Simulation summary

| Compound | Space group | System | Method | Remark | net magnetic moment μ [μB per atom] |
|---|---|---|---|---|---|
| NaMgCuF6 | P312 | (11-20) surface, 5.1 Å film | DFT-r2SCAN | doubtful: the run may have ended in a false, metastable or unconverged electronic or spin state | 0.0 |
| monoclinic MnBiS2Br | C2/m | (100) surface, 6.2 Å thick film | DFT (LDA) | not the ground state | 1.0 |